Calculated properties

r2SCAN+rVV10 predicts that the (210) facet of CdAs4 (P41212, No. 92) (remark: perhaps lowered by a distortion) has a surface energy γ of 0.7 J/m².
r2SCAN predicts that the (-111) surface of CuBeSi3As5 (P1) (remark: may be polar) has a surface energy γ of 0.9 J/m².
r2SCAN+rVV10 gives the (11-1) facet of trifluoramine oxide (Cc, No. 9) a surface energy γ of 0.1 J/m².
r2SCAN gives the (113) surface of ZrCdTl6 (P4/mmm) (remark: perhaps lowered by a distortion) a surface energy γ of 0.4 J/m².
r2SCAN+rVV10 gives the (111) facet of Ac2AgIn (Fm-3m, No. 225) a surface energy γ of 0.9 J/m².
r2SCAN+rVV10 predicts that the (113) surface of AgBr2 (P4/nmm) has a surface energy γ of 0.2 J/m².
r2SCAN predicts that the (112) facet of Ag3In8Ga (P422, No. 89) has a surface energy γ of 0.5 J/m².
r2SCAN gives the (2-1-13) facet of Tl4(TeO3)3 (R3, No. 146) (remark: perhaps lowered by a distortion) a surface energy γ of 0.3 J/m².
r2SCAN gives the (102) facet of ordered Ge0.25Si0.75C (I-42m, No. 121) a surface energy γ of 3.1 J/m².
r2SCAN+rVV10 predicts that the (21-30) facet of KGaAl2SnP4 (P63mc, No. 186) has a surface energy γ of 1.0 J/m².
r2SCAN+rVV10 gives the (010) facet of CsI2Cl5 (P-1, No. 2) a surface energy γ of 0.1 J/m².
r2SCAN gives the (110) facet of TiTaO3N (P212121, No. 19) a surface energy γ of 1.4 J/m².